DFT results

[r2SCAN meta-GGA] Sr2BiAlO6 [C2/m, No. 12]: formation energy from the elements = -2.48 eV per atom